Computed values

Task: estimate the DFT-r2SCAN result for V_O near the HfO₂/GaAs(110) interface (2.0 Å deep in a-HfO₂ from interface 1 (top (110) surface of GaAs), 3-fold Hf-coordinated site) (remark: one site in one model; the same calculation in HSE06 missed its lab check).
Answer: transition level above valence band of GaAs (+1/0) 0.33 eV